Computed values

Q: What does r²SCAN give for BaAl2HfO6 (space group P-1, #2)?
A: The V/N is 14.0 Å3/atom.

Q: What does r²SCAN give for GeAs (space group C2/m)?
A: The D_calc is 4.73 g cm⁻³, the energy above the convex hull of competing phases is -11 meV/atom and the crystal binding energy relative to isolated atoms is 3.43 eV per atom.
Experimentally, it has a density of 5.37 g/cm³ (SiAs type, directly measured density).

Q: What does HSE06+D3 give for NiSn3Sb4 (space group I-42m, #121)?
A: The V/N is 30.4 Å3/atom.

Task: estimate the r²SCAN result for MnFeNi4Rh2 (space group P4mm, #99).
Answer: net spin moment 1.31 μB/atom